First-principles data

Crystal & Space group & Case & Theory & Result \\
\hline
C$_{26}$H$_{16}$Se$_{2}$ & P2$_{1}$/c & - & rVV10 & lowest optical-branch frequency at the BZ center (negative for an imaginary mode) 41.39 1/cm \\
Ag$_{4}$BiSb & F-43m & - & PBEsol & lowest optical-branch frequency at the BZ center (negative for an imaginary mode) 17.23 1/cm \\
GePb$_{5}$Y$_{4}$ & C2/m & - & PET-MAD-S 1.6 (machine-learned potential) & lowest optical-branch frequency at the BZ center (negative for an imaginary mode) -30.03 1/cm \\
C$_{16}$H$_{8}$Br$_{2}$N$_{2}$O$_{2}$ & P2$_{1}$/c & - & MACE-MPA-0+D3(BJ) (machine-learned potential) & lowest optical-branch frequency at the BZ center (negative for an imaginary mode) 39.20 1/cm \\
CoNiPdPt & P2/m & - & MACE-MPA-0 (machine-learned potential) & lowest optical-branch frequency at the BZ center (negative for an imaginary mode) 48.48 1/cm \\
Cd$_{3}$MgSe$_{6}$Zn$_{2}$ & P3m1 & - & PBEsol & lowest optical-branch frequency at the BZ center (negative for an imaginary mode) 22.79 1/cm \\
NbCo4Ga3 & I4/mmm & - & PET-OMat-S (machine-learned potential) & lowest optical-branch frequency at the BZ center (negative for an imaginary mode) 132.8 1/cm \\
Ba2UZnO6 & Fm-3m & +4.5% biaxial strain in the (001) plane & PBEsol & lowest optical-branch frequency at the BZ center (negative for an imaginary mode) -95.20 1/cm; ε$_{∞}$ (isotropic average) 4.832; orientationally averaged refractive index in the long-wavelength limit 2.198 \\
BaCa$_{2}$S$_{8}$Sr & P422 & - & SevenNet-l3i5 (machine-learned potential) & lowest optical-branch frequency at the BZ center (negative for an imaginary mode) 74.77 1/cm \\
Al$_{6}$CrMn & P4/mmm & - & MACE-MPA-0 (machine-learned potential) & lowest optical-branch frequency at the BZ center (negative for an imaginary mode) 130.0 1/cm \\
Ge$_{6}$PbSi$_{5}$ & C222 & - & GFN1-xTB (tight binding) & lowest optical-branch frequency at the BZ center (negative for an imaginary mode) 43.08 1/cm \\
Ba$_{2}$ClKO$_{6}$ & R-3m & - & MACE-MPA-0 (machine-learned potential) & lowest optical-branch frequency at the BZ center (negative for an imaginary mode) -207.2 1/cm \\
MnOY$_{3}$ & P4/mbm & - & PET-OMat-S (machine-learned potential) & lowest optical-branch frequency at the BZ center (negative for an imaginary mode) 44.28 1/cm \\
NaSnCl3 & Pm & - & SevenNet-l3i5 (machine-learned potential) & lowest optical-branch frequency at the BZ center (negative for an imaginary mode) -47.95 1/cm \\
MgMn$_{2}$NbO$_{6}$ & P1 & - & PBEsol & lowest optical-branch frequency at the BZ center (negative for an imaginary mode) 142.6 1/cm \\
KSe$_{2}$V & P6$_{3}$/mmc & - & LDA & lowest optical-branch frequency at the BZ center (negative for an imaginary mode) 45.42 1/cm \\
Pb$_{4}$S$_{4}$SeZn & P1 & - & PET-OMat-S (machine-learned potential) & lowest optical-branch frequency at the BZ center (negative for an imaginary mode) 37.84 1/cm \\
Co$_{2}$RuTa & P4/mmm & +2.4% uniaxial strain along [100], other dimensions held & BEEF-vdW & lowest optical-branch frequency at the BZ center (negative for an imaginary mode) 132.5 1/cm \\
As$_{2}$Ca$_{2}$CsRb & P4mm & - & PET-OMat-S (machine-learned potential) & lowest optical-branch frequency at the BZ center (negative for an imaginary mode) 43.46 1/cm \\
AuCa$_{4}$O$_{5}$ & I4/m & - & MACE-MPA-0 (machine-learned potential) & lowest optical-branch frequency at the BZ center (negative for an imaginary mode) 93.11 1/cm \\
Mg$_{5}$OPb$_{2}$Sr & Cm & - & MACE-MPA-0 (machine-learned potential) & lowest optical-branch frequency at the BZ center (negative for an imaginary mode) 47.28 1/cm \\
N$_{2}$NbTa & Pc & - & PET-MAD-S 1.6 (machine-learned potential) & lowest optical-branch frequency at the BZ center (negative for an imaginary mode) 162.4 1/cm \\
PdPt$_{2}$SbTe & P2$_{1}$/m & - & PET-OMat-S (machine-learned potential) & lowest optical-branch frequency at the BZ center (negative for an imaginary mode) 45.05 1/cm \\
YCuAlGa & Cmc21 & - & HSE06 & lowest optical-branch frequency at the BZ center (negative for an imaginary mode) 96.75 1/cm \\
Au2InBi & Pmmm & - & r2SCAN & lowest optical-branch frequency at the BZ center (negative for an imaginary mode) 26.28 1/cm \\
Cd5Hg2Se7 & R3m & - & Stillinger-Weber (force field) & lowest optical-branch frequency at the BZ center (negative for an imaginary mode) 25.43 1/cm \\
C$_{14}$H$_{12}$N$_{2}$S$_{4}$ & P-1 & at 2 GPa & r2SCAN+D3(BJ) & lowest optical-branch frequency at the BZ center (negative for an imaginary mode) 67.05 1/cm \\
F$_{2}$OP$_{2}$Sr$_{2}$Ti$_{2}$ & I4/mmm & - & SevenNet-0 (machine-learned potential) & lowest optical-branch frequency at the BZ center (negative for an imaginary mode) 84.56 1/cm \\
C$_{10}$H$_{10}$Cl$_{4}$N$_{2}$Pt & C2/m & at 3 GPa & r2SCAN+D3(BJ) & lowest optical-branch frequency at the BZ center (negative for an imaginary mode) 67.43 1/cm \\
AlAs$_{7}$GaIn$_{5}$ & R3m & - & PET-MAD-S 1.6 (machine-learned potential) & lowest optical-branch frequency at the BZ center (negative for an imaginary mode) 28.09 1/cm \\
C$_{52}$H$_{32}$N$_{6}$ & P-1 & at 1 GPa & rVV10 & lowest optical-branch frequency at the BZ center (negative for an imaginary mode) 41.39 1/cm \\
Ba$_{3}$O$_{6}$Ru & C2/m & - & MACE-MPA-0 (machine-learned potential) & lowest optical-branch frequency at the BZ center (negative for an imaginary mode) 67.07 1/cm \\